1. Ca<sub>2</sub>FeI<sub>6</sub> (No. 225): DFT-LDA volumetric mass density 5.387 g/cm³, average nearest-neighbor distance 2.775 Å, unit-cell parameter a 10.34 Å, ⟨d⟩ from the Ca site to its 12 NNs 3.657 Å
2. Ba<sub>3</sub>SrTa<sub>2</sub>O<sub>9</sub> (No. 164), biaxial ε<sub>∥</sub> = -1.5%, (0001) plane: HSE06@PBE calculated direct band gap 5.350 eV
3. Na<sub>2</sub>TeO<sub>3</sub> (sodium tellurite) (No. 28), uniaxial strain ε = -0.75% along [100]: PET-OMAD-S (machine-learned potential) strain energy 0.253 meV/atom, applied uniaxial stress (σ > 0 for tension) -0.699 GPa
4. TaO<sub>2</sub>F (tantalum dioxyfluoride) (No. 123), uniaxial strain ε = -1.5% along [110]: DFT (PBEsol) cell volume per atom 15.1 Å^3/atom